First-principles data

| crystal | symmetry | system | theory | remark | result |
|---|---|---|---|---|---|
| orthorhombic InAl$_{2}$AsSb$_{2}$(010) slab | Imm2 | slab thickness = 12.9 Å | r2SCAN+rVV10 | - | electron affinity 4.20 eV |
| Au2Ag7InSn2 | Amm2 | neutral Ag-on-Au antisite, 36-atom cell, from the pure elements | r2SCAN | - | defect formation energy 0.15 eV |
| orthorhombic Cs$_{3}$NaTe$_{4}$(010) slab | Immm | slab thickness = 6.5 Å | HSE06 | - | ionization energy 3.38 eV |
| orthorhombic V$_{3}$W$_{3}$Cr$_{2}$(010) slab | Immm | slab thickness = 10.7 Å | r2SCAN | - | surface energy 3.25 J/m2 |
| Nb4PtRh11 | I4/mmm | - | WC | doubtful: the average over energy may be far from the value at the Fermi level itself, and can even change the other way | density of states within about 0.4 eV of the Fermi level 0.616 states/eV per atom |
| trigonal NbPt$_{3}$S$_{8}$ | P-3m1 | - | rVV10 | - | bulk modulus 47 GPa |
| monoclinic Sn$_{2}$Si$_{6}$C$_{7}$Ge | Cm | neutral Ge$_\text{Sn}$ (site 1 of 2), relative to the pure elements, supercell of 32 atoms | HSE06 | doubtful: it includes the strain energy of another functional's geometry | defect formation energy -1.08 eV |
| tetragonal CaAgAsO$_{4}$(100) slab | I-4 | slab thickness = 5.6 Å | PBEsol | - | mean distance to the nearest neighbour 1.842 Å; distance between the film's outermost nuclei 4.756 Å; shortest distance between two atoms 1.688 Å |
| tetragonal Cs$_{2}$SnCl$_{2}$At$_{2}$(100) slab | I4/mmm | slab thickness = 13.9 Å | HSEsol | - | theoretical smallest direct gap 2.377 eV |
| triclinic Mo$_{4}$SSe$_{5}$Te$_{2}$ | P1 | neutral V$_\text{Se}$ (site 3 of 5), calculated in a cell of 24 atoms | HSE06 | - | theoretical widest gap near the Fermi level 0.462 eV; theoretical gap between filled and empty levels 0.462 eV |
| rhombohedral TaMo$_{6}$(0001) slab | R-3m | slab thickness = 19.1 Å | PBEsol | - | theoretical band gap 0.00 eV |
| cubic HfZrZn$_{4}$ | F-43m | - | OFR2 | - | density of states within about 0.4 eV of the Fermi level 0.955 states/eV per atom |